First-principles data

KHTeO3 (P21, no. 4) by r²SCAN -> magnetic moment 0.00 μ_B/atom